Calculated properties

10^20.1 cm⁻³ Al-doped 4H-SiC from growth at 2200 °C and anion share 0.8 | r2SCAN | log10 of the holes per cm³ 19.57 | log10 of the solubility per cm³ 20.62 | supersaturation -0.558 eV